hybrid DFT (HSE06) gives substitutional Ge on the Y site adjacent to substitutional Al on the Y site in cubic Y2O3 (charge 0, spin 1/2, on the Y site with 6 O at a mean 2.28 Å and the Y site with 6 O at a mean 2.28 Å, about C1 symmetry, nucleus: Al with 4 O at 1.82 to 1.89 Å, part of the defect, 3.87 Å from the atom with the most spin) (remark: this charge is never the stable one) a quadrupole coupling eQVzz/h of ²⁷Al of -5.66 MHz, a field-gradient asymmetry η of 0.40 and a net spin on the atom (in its Voronoi cell) of 0.000 electrons.

DFT (r2SCAN) gives Ga segregated at the Σ5 (310)[001] symmetric tilt grain boundary in fcc Al (Al substitutional site, 2.4 Å off the boundary plane, 1 solute/1.01 nm²) (remark: this method missed its lab check) a segregation energy from a substitutional site in bulk Al (negative if bound) of -0.11 eV.

DD-PBE0 on HSE06 geometries predicts that substitutional Mg on the Al site adjacent to substitutional Mg on the Al site in sapphire (Al2O3) (charge 0, spin 1, about Ci symmetry, nucleus: O with 3 Al at 1.85 to 1.93 Å and 1 Mg at 2.04 Å, 2.55 Å from the atom with the most spin, mean of 2 alike) has an isotropic ¹⁷O hyperfine coupling a of -3.45 MHz, an axial ¹⁷O hyperfine coupling b (A∥ = a + 2b) of -3.71 MHz, a quadrupole coupling eQVzz/h of ¹⁷O of 3.33 MHz and a net spin on the atom (in its Voronoi cell) of 0.039 electrons.

DFT (r2SCAN) gives substitutional Si on the As site adjacent to substitutional Si on the As site in ZB GaAs (global-minimum configuration found for each charge state) (remark: the pair may not be bound) a relaxation volume (charge -2, Fermi level at the valence band top) of -1.1 Å³, a relaxation volume (charge -2, Fermi level at the conduction band bottom) of -36.6 Å³, a slope of the formation energy with tensile biaxial strain in the (001) plane (charge -2, Fermi level at the valence band top, minimum over orientations) of 4 meV/%, a slope of the formation energy with tensile biaxial strain in the (001) plane (charge -2, Fermi level at the valence band top, maximum over orientations) of 7 meV/%, a slope of the formation energy with tensile strain under uniaxial stress along [110] (charge -2, Fermi level at the valence band top, minimum over orientations) of 2 meV/% and a slope of the formation energy with tensile strain under uniaxial stress along [110] (charge -2, Fermi level at the valence band top, maximum over orientations) of 3 meV/%.